| formula | case | theory | remark | result |
|---|---|---|---|---|
| otherwise H-covered Si(110) | reaction SiH4(g) → SiH3* + H* (dissociative adsorption; SiH3 goes to the Ge atom and H to the Si atom) at two bonded surface atoms (bare Si and bare Ge), 1.25 nm² cell | transition-state theory on r2SCAN+rVV10 | this method missed its lab check on barriers | log10 of the rate constant of crossing the barrier in s⁻¹ (from the adsorbed state, 800 °C) 10.0 |
| α-cristobalite SiO₂(101) with an F coverage of 4.9 nm⁻² | etch step (*O)2SiF2 + HF(g) + H2O(g) → (*O)SiF3 + *OH + H2O(g) (HF breaking the Si-O back bond, with H2O as the proton's relay; once the site has reacted with 1 HF), simulation cell with a 1.63 nm² cross-section parallel to the surface | transition-state theory on r2SCAN+rVV10 | this method missed its lab check on barriers | log10 of the rate constant of crossing the barrier in s⁻¹ (from the adsorbed state, 25 °C) 0.4; log10 of the rate constant of crossing the barrier in s⁻¹ (from the adsorbed state, 250 °C) 4.6; log10 of the rate constant of crossing the barrier in s⁻¹ (from the adsorbed state, 600 °C) 6.8 |
| otherwise H-passivated Si(110) surface | reaction Si3H8(g) → SiH(SiH3)2* + H* (dissociative adsorption) at two bonded surface atoms (bare Si and bare Si), cell cross-section 1.25 nm² parallel to the surface | transition-state theory on HSE06-D3(BJ)//r2SCAN+rVV10 with a CCSD(T) cluster correction | r2SCAN+rVV10 missed its lab check on barriers | log10 of the rate constant of crossing the barrier in s⁻¹ (from the adsorbed state, 800 °C) 10.6; log10 of the rate constant of crossing the barrier in s⁻¹ (from the adsorbed state, 1000 °C) 10.9 |